Al(C₂H₅)I adsorbed on the (110) facet of Al₃Ti with Al as the terminating layer; rev-vdW-DF2; shortest adsorbate-to-substrate Al–Ti bond distance: 2.68 Å; d_min(Al_ads-Al_surf): 2.82 Å; shortest adsorbate-to-substrate I–Al bond distance: 2.79 Å; adsorbate Al–C bond length: 1.99 Å; maximum C–H bond distance in the adsorbate: 1.11 Å; C–C bond length in the adsorbate: 1.54 Å